DFT results

Formula; Symmetry; Method; Remark; Energy of mixing from W3CrO12 and Te3CrO12 in the Pmm2 structure [meV/atom]
W2TeCrO12; Pm; GGA-PBE; doubtful: the cell and its end members may not have kept one structure; -2.673